Simulation summary

B2GP-PLYP-D3(BJ)//ωB97X-D3(BJ) gives gaseous CrO2(OH)(OiPr) (name: hydroxo(isopropoxo)dioxochromium) (remark: not checked against measurements; the double hybrid and the other functionals disagree; spin-contaminated; the ion is at best metastable) an IP_ad of 13.00 eV.

LAK on r²SCAN geometries gives an In atom (neighbours O at 2.09, 2.10, 2.15, 2.16, 2.26 and 2.39 Å; nearest metal In at 3.06 Å; 4.87 Å from the defect) at an O vacancy with one H 2.4 Å away (charge 0; as H on metal; the missing O was bonded to 2 In and 1 Ga; the metals nearest to the vacant site are Ga at 1.7 Å, In at 2.0 Å, In at 2.6 Å, In at 3.1 Å and Ga at 3.5 Å) in amorphous ternary oxide containing indium and gallium in a mole ratio of 1 to 2 (remark: not checked against measurements; a learned potential made the glass; the isotropic part lacks core polarization; this form is never the stable one in HSE06) an isotropic ¹¹⁵In HFCC of 119 MHz, a principal hyperfine parameter A_ii of ¹¹⁵In (smallest in magnitude) of 116 MHz, an intermediate-magnitude principal value of the ¹¹⁵In hyperfine tensor of 116 MHz and a principal ¹¹⁵In hyperfine coupling constant of greatest magnitude of 124 MHz.

ωB97X-D3(BJ) gives the gas-phase proton-transfer reaction Al(C2H5)3 + CH3CH2OH → Al(CH3CH2O)(C2H5)2 + C2H6 a ΔS of reaction at 1 bar and 298 K of -8.6 J/(mol K) and a zero-point energy correction to the reaction enthalpy of 3.7 kJ mol⁻¹.

r²SCAN+rVV10 gives a Pca2_1 ZrO2 (001) slab in vacuum (6 cation layers) (polar axis c, 1×2 cell, with 2 × (OH⁻ added on the positive face and H⁺ added on the negative face), doped with 1 La for Zr and 1 interstitial H per 53 Å² cell, dopants in the middle layers) (remark: not checked against measurements) an effective coordination number averaged over La sites of 6.2, an avg. bond length (La) of 2.388 angstrom, an average Bader charge on the lanthanum atoms of 2.16 e, a shortest La–H distance of 3.13 angstrom and an average bond vector change in regions remote from the dopants of 0.13 angstrom.

PBEsol predicts that Cl_i at the 1/2⟨110⟩ 60° dislocation in Au [Fm-3m, no. 225] (1/2⟨110⟩(111) slip system, dislocation line along ⟨110⟩, one defect every 8.7 Å along the dislocation) has a shortest interatomic distance to Cl in the bulk crystal of 2.34 angstrom and a net charge on the chlorine atom from Löwdin population analysis, in the bulk of -0.27 e.

r²SCAN with HSE06 band edges gives Au on Ga's site in zinc-blende GaP [F-43m] a most positive stable charge state of 0.00 e and a lowest stable net charge of -2 e.

PBEsol on HSE06 geometries gives a vacancy of B next to interstitial H in BN [F-43m] (charge 0, spin 1, about C3v symmetry, nucleus: B with 4 N at 1.51 to 1.58 Å, 1.51 Å from the atom with the most spin, mean of 3 alike) an isotropic ¹¹B hyperfine coupling constant of -5.85 MHz, a dipolar hyperfine coupling T of ¹¹B (A∥ = a_iso + 2T) of 0.92 MHz, an e²qQ/h for ¹¹B of -0.46 MHz and a N↑ − N↓ in the atom's Voronoi cell of -0.002 electrons.

RPBE on rescaled rev-vdW-DF2 geometries gives subsurface N interstitial in Si-terminated C49-TiSi2(021) (axes a < c < b, the most weakly bound atom of an adsorbed layer of 4.9 N atoms/nm² (4 per cell), with the others left on the surface, most stable site 2.37 to 4.73 Å deep) (remark: the same calculation in rev-vdW-DF2 missed its lab check on pure metals; the real surface would probably be partly covered by its own adatoms) an energy relative to adsorbed N of 2.01 eV.

r²SCAN+rVV10 predicts that the reaction AsH2* → AsH* + H* (decomposition of an adsorbed fragment; the group's H moves to a surface Ge atom that is three or more bonds from its site, and its As atom bonds to a surface Ge atom that is two bonds from its site) at the two atoms of one dimer (Ge-AsH2 and Ge-H) on otherwise clean Ge(001)-2×1 (2.56 nm² cell) (remark: other bonds change too; the saddle covers only part of the step) has a d(H–Ge) at the TS (bond formed) of 1.75 angstrom, a d(As–Ge) at the TS (bond formed) of 3.61 angstrom, a R(As-H) in the transition-state geometry, bond broken of 2.16 angstrom and a lower bound on the size of the imaginary frequency along the reaction coordinate at the TS of 865 cm⁻¹.

ωB97M-V/SMD//B3LYP-D4 gives the attack of HF in water that breaks the Si-Si bond of Si(OH)3-Si(SiH3)(GeH3)2 (a model cluster for SiGe) (with 3 extra explicit water molecules and 1 M etchant, via an associative route) (remark: this method missed its lab check) a gas-phase electronic term ΔE‡_gas of the Gibbs energy of activation at 25 °C of 6.3 kJ mol⁻¹, an implicit solvation term in ΔG‡ (25 °C) of -18.0 kJ mol⁻¹, a zero-point correction to the Gibbs free energy barrier at 25 °C of 11.8 kJ mol⁻¹, a thermal enthalpy contribution to ΔG‡ at 25 °C of -2.4 kJ mol⁻¹ and a contribution of the entropy of activation to ΔG‡ at 25 °C (−TΔS‡) of 56.8 kJ mol⁻¹.

r²SCAN+rVV10//rev-vdW-DF2 gives Al(CH3)3* → Al(CH3)2* + CH3* on the (110) face of IrAl, Al/Ir-terminated, with 7.8 Cl nm⁻² preadsorbed (periodic surface cell of 1.02 square nanometres) (remark: the same calculation in rev-vdW-DF2 missed its lab check on clean surfaces' barriers; the layer rearranges into a higher form than its reference, and a lower one may exist; it may split as it lands; only an estimate, as no saddle converged) an activation energy (E_a) relative to the adsorbed reactant state of 0.43 eV.

HSE06 predicts that Cl migration by the interstitial mechanism in zinc-blende GaSb [F-43m] (path: the lowest for long-range travel, charge -1) (remark: a rival form or path lies close; not checked against measurements) has a ΔV_m (> 0 if the migration barrier rises under compression) of 0.3 Å³, a strain derivative of the migration barrier for biaxial strain in the (001) plane (tensile positive) of -1 meV/%, a minimum strain derivative of the migration barrier over orientations, uniaxial stress along [110] (tensile strain positive) of -51 meV/% and a maximum strain derivative of the migration barrier over orientations, uniaxial stress along [110] (tensile strain positive) of 50 meV/%.

harmonic transition-state theory on RPBE//rev-vdW-DF2 gives the reaction Co(tmeda)Cl2* → Co(CH3N(CH3)CH2CHN(CH3)CH3)Cl2* + H* on Si-terminated CoSi2(111) (tmeda: tetramethylethylenediamine) (remark: a bond is so stretched that an adsorbate may be little more than its pieces; the barrier may be far too high, as the path may not begin at the reactant's lowest pose; only an estimate, as no saddle converged) a log10 of the reverse rate constant in s⁻¹ at 300 °C, per site at unit coverages of 5.6.

PW6B95-D3(BJ)//ωB97X-D3(BJ) predicts that the gas-phase ligand exchange via proton transfer TaI5 + (CH3)2NNH2 → Ta(CH3N(CH3)NH)I4 + HI (remark: the same calculation in ωB97M-V missed its lab check on activation energies) has an enthalpy of the singlet transition state for step 2 of 2 relative to the separated reactants at 298 K of -30.9 kJ mol⁻¹.

r²SCAN+rVV10//rev-vdW-DF2 gives *IrCl(CO)3 → *Ir(CO)3 + *Cl on CH3*-precovered Ir(111), 5.8 CH3* nm⁻² (periodic surface cell of 1.03 square nanometres) (remark: the same calculation in rev-vdW-DF2 missed its lab check on clean surfaces' barriers; no saddle, as the path falls straight to the products) an energy of the highest point on the proposed path relative to the gas-phase reactant of -2.76 eV.

r²SCAN+rVV10 predicts that the short-circuited TiN(111)/Pca2_1-Hf0.5Zr0.5O2(001)/TiN(111) heterostructure with each electrode terminated by its Ti plane (8 cation planes thick, ordered alloy, rock-salt TiN strained to fit the film, single domain, polarization counted from cubic fluorite, with Si in place of all the outermost cations at its top interface, polarized away from the top interface, at the interface that the polarization points toward) (remark: not checked against measurements; an interface reacted; the film became distorted at an interface; the film reconstructed here) has a density of atomic contacts across the interface between film-side Zr and electrode-side Ti of 13.9 per nm², a shortest contact distance between film Zr and electrode Ti atoms of 2.89 angstrom and an average Zr(film)–Ti(electrode) bond length of 3.37 angstrom.

HSE06 ΔSCF on r²SCAN+rVV10 geometries predicts that an N atom (bonded to 2 C and Hf; accepting an H bond from O) of intact adsorbed HfCp(NMe2)3 on HfO2 (amorphous, 6.7 surface OH per nm²) (adsorption density 0.84 nm⁻²) (remark: not checked against measurements; one small patch, and a learned potential made the glass; at best metastable, as a reacted form is lower; a bond of the surface opens) has a N 1s core-level shift (CLS) vs. N bonded to 2 C and Hf in gas-phase CpHf(NMe2)3, averaged over 3 such atoms of -0.23 eV.

RPBE//rev-vdW-DF2 gives the reaction Ti(CH3)2(Cp)* → Ti(CH3)(Cp)* + CH3* on Si-terminated TiSi(210) (axes b < c < a) an activation energy (E_a) relative to the adsorbed reactant state of 0.61 eV.

DD-PBE0 on r²SCAN geometries gives an excess Sn atom in non-crystalline Zr2Al2O7 (E_F = E_g/2 above the VBM) (remark: not checked against measurements; a learned potential made the glass) a thermodynamically stable charge state of 4 e.

HSE06 gives Ga-site Be complexed with interstitial H in monoclinic Ga2O3 (charge +1, spin 1/2, on the Ga site with 4 O at a mean 1.84 Å, about C1 symmetry, nucleus: O with 3 Ga at 1.87 to 1.99 Å, 2.41 Å from the atom with the most spin) an a_iso(¹⁷O) of -50.0 MHz, an anisotropic ¹⁷O hyperfine coupling constant b (A∥ = a + 2b) of -37.8 MHz, a C_Q(¹⁷O) of 1.45 MHz, a nuclear quadrupole coupling asymmetry η of 0.01, a N↑ − N↓ in the atom's Voronoi cell of 0.222 electrons and a N_s↑ − N_s↓ in the atom's PAW sphere of 0.008 electrons.

r²SCAN+rVV10 predicts that O2(ads) on diamond(111) with one C–H bond per topmost C atom (intact molecule, surface coverage 1.14 nm^-2) (remark: not checked against measurements; the gap nearly closes, so it's sensitive to the cell and method) has an adsorbate binding energy E_b (more negative = stronger binding) of -0.10 eV.

r²SCAN on r²SCAN+rVV10 geometries gives the reaction Si-O + CH3OH → Si-OCH3 + H-O of one molecule with one Si-O bond in H-free amorphous silicon oxycarbide with 9 at.% C (Si42C10O64 model) (breaking one 1.67 Å bond, chosen for its low saddle-point energy, between an attacked Si with 4 O ligands and a leaving O linking 2 Si at an angle of 133°) (remark: barely checked against measurements; the glass is a bond-switching model; other bonds change too; probably about 0.2 eV too low, to judge by coupled cluster on molecules; includes the molecule's move from another atom, where it may react more easily) an activation energy relative to the molecule's lowest-energy state next to the bond of 0.54 eV.

rev-vdW-DF2 predicts that CO2(ads) → CO(ads) + O(ads) on tetragonal MoSi2(112) (Si termination, O precoverage 12.1 nm⁻²) (periodic surface cell of 1.24 square nanometres) (remark: not checked against measurements; the surface itself rearranges; the layer rearranges into a higher form than its reference, and a lower one may exist; the layer has a lower arrangement that the search missed; may include a further rebuilding of the surface) has a reaction energy with each species adsorbed separately of -0.39 eV.

HSE06 gives B on Si's site next to P on Si's site in α-quartz SiO2 [P3221] (net spin 1 μB at charge -1 and 0 μB at charge -2, in a metastable form at charge -2) (remark: one charge is never the lowest (negative U); the pair isn't bound at some charges) a transition level ε(−1/−2) measured from the VBM of 6.37 eV and a transition level ε(−1/−2) measured down from the CBM of 1.45 eV.